Computed values

The band of the N-H stretch of weakly hydrogen-bonded NH2 bonded to Hf and Si (the higher in wavenumber of 2 such; one mode per cell) at the reacting site after the step N-HfCl3* + NH3 → N-HfCl2(NH2)* + HCl (earlier: HfCl4 binds at N-H and loses Cl as HCl) on β-Si₃N₄(0001) covered with NH₂ (6.0 nm⁻²) and NH (6.0 nm⁻²) (simulation cell of 1.5 nm²) was studied in rev-vdW-DF2 (remark: the product may have lower forms), where its mean length of the stretching bonds equals 1.025 Å.
Within PBEsol, the band of the Si-Cl stretch of Cl bonded to Si (mixed with the motion of the slab's own bonds; one mode per cell) at the reacting site after the step SiMe3Cl → SiMe3* + Cl* on p(2×2) buckled-dimer reconstruction of clean Si(100) (simulation cell of 1.2 nm²) (remark: the product may have lower forms) is found to have a mean length of the stretching bonds of 2.097 Å.
The band of the antisymmetric Si-O stretch of O bonded to two Si (mixed with the antisymmetric N-C stretch of CH3 bonded to N; rock of CH3 bonded to N; one mode per cell) at the reacting site after the step O-H* + SiMe2(NMe2)2 → O-SiMe(NMe2)2* + CH4 on amorphous SiO2 with 4.1 OH per nm² (1.5 nm² cell) was studied in rev-vdW-DF2 (remark: one small patch, and a learned potential made the glass; the product may have lower forms), where its mean length of the stretching bonds equals 1.627 Å.
The band of the antisymmetric Hf-O stretch of O bonded to three Hf (mixed with the skeletal bend at Hf bonded to Cl and six O; one mode per cell) at the reacting site before the step O-HfCl3* + H2O → O-HfCl2(OH)* + HCl (earlier: HfCl4 binds at O-H and loses Cl as HCl) on hydroxylated monoclinic HfO₂(1̄11) slab carrying 2.3 bridging and 2.3 terminal OH groups per square nanometer (simulation cell of 1.3 nm²) was studied in PBEsol, where its mean length of the stretching bonds equals 2.021 Å.
Within r²SCAN+rVV10, the band of the O-H stretch of hydrogen-bonded OH bonded to two Al (2 modes per cell) at the reacting site before the step O-H* + Hf(MeCp)2Me(OMe) → O-Hf(MeCp)2(OMe)* + CH4 on hydroxylated (0001) surface of α-Al₂O₃ at a bridging OH coverage of 15.3 nm⁻² (simulation cell of 1.4 nm²) is found to have a mean length of the stretching bonds of 0.973 Å, a Cartesian force constant between the bond's two atoms (along the bond) of 43.7 eV/Å² and a hydrogen-bond length from H to O of 2.08 Å.
The band of the symmetric Mo-O stretch of O bonded to Mo (one mode per cell) at the reacting site after the step Ge-H* + MoO2Cl2 → Ge-MoO2Cl* + HCl on Ge(100)-(2×1), with one H on each dimer atom (1.3 nm² cell) was studied in rev-vdW-DF2 (remark: the product may have lower forms), where its mean length of the stretching bonds equals 1.698 Å.